Crystal; Space group; Theory; Remark; Heat of formation [eV atom⁻¹]; experimental value
Ba2ZrPdO6; Fm-3m; optB88-vdW; -; -2.75; -
hexagonal NaRh3B; P6/mmm; PET-OMAD-S (machine-learned potential); -; -0.06; -
monoclinic ordered Cs0.5K1.5AuBi; Pm; DFT-LDA; -; -0.43; -
pyrite-type PbO2; Pa-3; WC; -; -0.89; PbO2 (P42/mnm): formation enthalpy -276.65 kJ/mol, or -0.95576 eV/atom (298 K)
orthorhombic RbAgGaF5; Pmmm; PBEsol+D3; -; -2.26; -
tetragonal RbCl2; I4/mmm; PET-OMAD-S (machine-learned potential); -; -1.38; -
rhombohedral Mg2AsPSe6; R3; mBEEF; doubtful: it includes the strain energy of another functional's geometry; -0.62; -
monoclinic AlTaSe4; P2/c; GGA-PBEsol; -; -0.64; -
tetragonal ordered Hf0.75Ti0.25GaSb; I4mm; OFR2; -; -0.36; -
orthorhombic La3Y3Zn3AlSn2; Imm2; TM; doubtful: it includes the strain energy of another functional's geometry; -0.50; -
tetragonal ordered In0.4Ga0.4Al0.2As; I-4m2; HSE; -; -0.44; -
hexagonal YNiAl; P-62m; rev-vdW-DF2; -; -0.64; -
Sn2Pt2S4Te3Se; Cm; rev-vdW-DF2; doubtful: it includes the strain energy of another functional's geometry; -0.34; -
tetragonal YSc3Cu4; P4/mmm; SevenNet-0 (machine-learned potential); -; -0.29; -
hexagonal Hf2Al; P-62m; r2SCAN+rVV10; -; -0.22; -
hexagonal MoNi3; P63/mmc; HSE; -; 0.16; -
Sc2Se2O6ClF; Pm; r²SCAN; -; -2.22; -
trigonal Ba2Mg2O2SeTe; P3m1; GGA-PBEsol; -; -2.04; -
cubic YScZn2; Fm-3m; PET-OMat-S (machine-learned potential); -; -0.36; -
cubic Pb2AlNbO6; Fm-3m; DFT-LDA; -; -2.49; -
monoclinic InAlBP3; Cm; PET-MAD-S 1.6 (machine-learned potential); -; -0.32; -
SrZnSn; P63/mmc; DFT-LDA; doubtful: it includes the strain energy of another functional's geometry; -0.55; -
LiGaS2; I-42d; SevenNet-0 (machine-learned potential); -; -1.03; -
LiAlC; F-43m; PBEsol+D3(BJ); -; -0.15; -
monoclinic Pb6S3SeTe2; C2/m; PET-OMat-S (machine-learned potential); -; -0.49; -
tetragonal TiPd2Zn3; P4mm; GGA-PBEsol; -; -0.42; -
Cs2NaLuF6; Fm-3m; r2SCAN+SOC; -; -3.59; -
hexagonal KHIBr; P63mc; DFT-LDA; doubtful: it includes the strain energy of another functional's geometry; -1.11; -
K4SeS5; Cm; GGA-PBEsol; -; -0.83; -
CaAsPN4; Cc; optB88-vdW; doubtful: it includes the strain energy of another functional's geometry; -0.59; -
tetragonal ordered Ni2Ge0.5Si0.5; P4/mmm; MS0; -; -0.23; -
tetragonal Y2Ag3; I4/mmm; HSE; -; -0.33; -